Simulation summary

With r2SCAN+rVV10, we obtain for MoCl5 adsorbed on a full inhibitor layer of butylsilane (bound by SiH3(nBu) → SiC4H11* + ½ H2; 4.7 per nm²), less one molecule per cell, on clean (110) surface of tungsten (slab cell with a surface area of 1.48 nm²) (remark: not checked against measurements; the adsorbed precursor is ionized, so this holds only at about one per cell; the reference layer relaxed to a lower form) an energy change on adsorption of the intact molecule (negative if bound) of -1.99 eV.
Calculations on the reaction O-[C6H11]* + MoO2Cl2 → O-MoOCl2(O[C6H11])* at a full inhibitor layer of 3-hexyne (bound by hexyne + H* → C6H11*; 2.5 per nm²), less one molecule per cell, on amorphous HfO2 with 6.7 OH per nm² (1.19 nm² cell) with HSE06-D3(BJ)//r2SCAN+rVV10 (remark: not checked against measurements; one patch of a glass that a learned potential made) yield a reaction energy with the products still adsorbed, referenced to the separated reactants of -0.73 eV.